Crystal	Space group	Case	Method	Valence band maximum below the vacuum level [eV]
Ga₂In₃P₄Sb	Cm	(010) surface, 6.2-Å-thick slab	DFT (r2SCAN)	5.36
V₂InYO₈	I4̄m2	(100) surface, 7.0-Å-thick slab	r2SCAN+D3(BJ)-ATM	7.69
scheelite-type ZnSrF₄	-	(001) surface, 5.8-Å-thick slab	DFT (LDA)	8.26
AgPdO₂	C2/m	(100) surface, 11.5-Å-thick slab	hybrid DFT (HSE06)	4.71